Calculated properties

[PBEsol on HSE06 geometries] beta-Si₃N₄, Nᵢ, charge +2, spin 1/2, about Cs symmetry, nucleus: N with 1 N at 1.17 Å and 2 Si at 1.94 Å, part of the defect, 1.17 Å from the atom with the most spin: a_iso(¹⁴N) = -4.76 MHz, ¹⁴N anisotropic hyperfine constant b (A∥ = a + 2b) = 8.62 MHz, quadrupolar coupling constant CQ for nitrogen-14 = 2.58 MHz, atomic spin population (Voronoi partitioning) = 0.133 electrons
[r2SCAN on HSE06 geometries] wurtzite AlN [P6₃mc], Ge_Al, charge 0, spin 1/2, about Cs symmetry, nucleus: N with 3 Al at 1.86 to 1.89 Å and 1 Ge at 2.00 Å, 2.0 Å from the atom with the most spin (remark: this charge is never the stable one; in a test radical the isotropic part was over 25% off the all-electron value): a_iso(¹⁴N) = 76.3 MHz, ¹⁴N anisotropic hyperfine constant b (A∥ = a + 2b) = 5.65 MHz
[DD-PBE0 on HSE06 geometries] alpha-Al₂O₃ [R3̄c], Nᵢ, charge 0, spin 1/2, about C1 symmetry, nucleus: N with 1 O at 1.31 Å and 3 Al at 1.87 to 2.04 Å, part of the defect and with the most spin: a_iso(¹⁴N) = 15.7 MHz, ¹⁴N anisotropic hyperfine constant b (A∥ = a + 2b) = 27.8 MHz, quadrupolar coupling constant CQ for nitrogen-14 = -6.08 MHz, atomic spin population (Voronoi partitioning) = 0.489 electrons
[DD-PBE0 on HSE06 geometries] sinoite (Si₂N₂O), (C_N + C_N) complex, charge +1, spin 1/2, about C1 symmetry, nucleus: N with 3 Si at 1.70 to 1.73 Å, 2.91 Å from the atom with the most spin (remark: this charge is never the stable one): a_iso(¹⁴N) = 0.69 MHz, ¹⁴N anisotropic hyperfine constant b (A∥ = a + 2b) = 1.10 MHz, quadrupolar coupling constant CQ for nitrogen-14 = -2.03 MHz, atomic spin population (Voronoi partitioning) = 0.019 electrons
[DD-PBE0 on HSE06 geometries] wurtzite GaN, N_Ga, charge -1, spin 1/2, about Cs symmetry, nucleus: N with 2 N at 1.46 Å, part of the defect and with the most spin: a_iso(¹⁴N) = 41.6 MHz, ¹⁴N anisotropic hyperfine constant b (A∥ = a + 2b) = 39.6 MHz, quadrupolar coupling constant CQ for nitrogen-14 = 4.54 MHz, atomic spin population (Voronoi partitioning) = 0.674 electrons
[HSE] diamond cubic Si [Fd-3m], B on Si's site next to N on Si's site, charge -1, spin 1/2, about C3v symmetry, nucleus: N with 3 Si at 1.83 to 1.84 Å, part of the defect, 3.48 Å from the atom with the most spin (remark: sensitive to the k-mesh): a_iso(¹⁴N) = 27.3 MHz, ¹⁴N anisotropic hyperfine constant b (A∥ = a + 2b) = 0.27 MHz, quadrupolar coupling constant CQ for nitrogen-14 = -3.35 MHz, asymmetry parameter of the electric-field-gradient (EFG) tensor = 0.00, atomic spin population (Voronoi partitioning) = 0.028 electrons, PAW-sphere s spin population of the atom = 0.008 electrons
[r2SCAN on HSE06 geometries] baddeleyite-type HfO₂, (Nᵢ + Nᵢ) complex, charge +1, spin 1/2, about C1 symmetry, nucleus: N with 1 N at 1.31 Å, 1 O at 1.38 Å and 3 Hf at 2.12 to 2.87 Å, part of the defect and with the most spin (remark: this charge is never the stable one; in a test radical the isotropic part was over 25% off the all-electron value): a_iso(¹⁴N) = 69.8 MHz, ¹⁴N anisotropic hyperfine constant b (A∥ = a + 2b) = 21.9 MHz
[HSE] cubic In₂O₃, N_O, charge +3, spin 1, about C1 symmetry, nucleus: N with 1 O at 1.26 Å and 1 In at 2.32 Å, part of the defect and with the most spin: a_iso(¹⁴N) = 19.4 MHz, ¹⁴N anisotropic hyperfine constant b (A∥ = a + 2b) = -17.4 MHz, quadrupolar coupling constant CQ for nitrogen-14 = 1.93 MHz, asymmetry parameter of the electric-field-gradient (EFG) tensor = 0.10, atomic spin population (Voronoi partitioning) = 1.226 electrons, PAW-sphere s spin population of the atom = 0.028 electrons